{"compound": "diffusion of the Si self-interstitial along the coincidence interface of tetragonal MoSi2(110) with Ti(0001)", "system": "matched at 4:9 surface cells, rotated by 0.1°, Ti strained by 2.8% and 2.5%", "method": "RPBE", "remark": "the same calculation in r2SCAN missed its lab check; an idealized interface; metastable, as the host can rebuild around the defect; the defect probably lies lower away from the interface", "migration barrier in the easiest direction minus the bulk's, plus the segregation energy [eV]": -3.52}